DFT results

Compound; System; Functional; Remark; Largest harmonic vibrational wavenumber with only the defect atoms free to move [cm-1]; Mean atoms-in-molecules (AIM) charge of that oxygen [e]
incorporated water (one molecule, as H2O or two hydroxyls) in low-density InGaZnO₄ glass (ρ = 5.53 g·cm⁻³); charge 0, as two hydroxyls, with O bonded to Zn at 1.96 Å, In at 2.22 Å, and O bonded to In at 2.23 Å, In at 2.23 Å, In at 2.57 Å; DFT (r2SCAN); a learned potential made the glass; 3803; -1.27